[rev-vdW-DF2] Langmuir–Hinshelwood reaction between Al(CH₃CH(CH₂)CH₃)3* and RuCl₄* yielding Al(CH₃CH(CH₂)CH₃)3Cl* and RuCl₃* on the Al/Ru-terminated RuAl(110) slab (remark: this method missed its lab check; only an estimate, as no saddle converged; further bonds break past the saddle): activation barrier from the separately adsorbed reactants = 1.64 eV
[rev-vdW-DF2] step in which adsorbed CHC(O)CC(O)O and adsorbed O react to give adsorbed CC(O)CC(O)O and adsorbed OH on Ir(100) (remark: this method missed its lab check; a lower minimum lies just before the saddle): activation barrier from the separately adsorbed reactants = 0.70 eV